monoclinic zirconium trisulfide [P21/m, monoclinic], +2% uniaxial strain along [100], other dimensions held; PET-OMat-S+D3(BJ) (machine-learned potential); energy relative to the unstrained cell: 2.728 meV/atom; uniaxial stress, positive in tension: 2.089 GPa